Crystal & Space group & System & Theory & Remark & Result \\
\hline
CuNi2AuN & P4/mmm & - & r²SCAN & - & volumetric mass density 11.61 g/cm^3; mean NN distance 2.059 Å; cell length a 3.774 Å; c-axis length 3.934 Å; mean bond length between the Cu site and its 2 nearest neighbours 1.967 Å \\
CdGaAsSe & R3m & same cell size and shape as CdGaAsS & HSE & - & calculated band gap 1.33 eV \\
Cs4RbCuO2S & P4/mmm & - & r²SCAN+D4 & doubtful & average high-frequency dielectric constant 3.275; long-wavelength index of refraction (isotropic average) 1.810 \\
anti-ThCr2Si2-type La2BiO2 & - & - & HSE & - & calculated band gap 0.00 eV \\
CuCd2GaS4 & I-4 & - & r²SCAN & doubtful: two programs disagree under PBEsol & volume per atom 21.7 Å^3/atom \\
TaHfS3Se & P3m1 & same cell size and shape as VHfS3Se & r²SCAN+rVV10 & - & mean NN distance 2.518 Å; mean bond length between the Ta site and its 6 nearest neighbours 2.542 Å \\
Cu3SbS4 & I-42m & same cell size and shape as Cu3SbSe4 & r²SCAN & - & DOS within ~0.2 eV of E_F 0.329 states/eV per atom \\
YNiMnZn & R3m & - & SevenNet-l3i5 (machine-learned potential) & doubtful: it relaxed to a cell whose proportions differ from the given one's by over 8%; without LO-TO splitting & top zone-centre optical mode 260 cm⁻¹ \\